When a dilute Ge solute in HfTa$_{5}$C$_{5}$ (No. 12) is calculated with r²SCAN, the solution energy of Ge is 3.60 eV, the enthalpy of solution of Ge at saturation is 3.72 eV and the V(cell with one Ge solute) − V(pristine cell) is 11.9 Å3.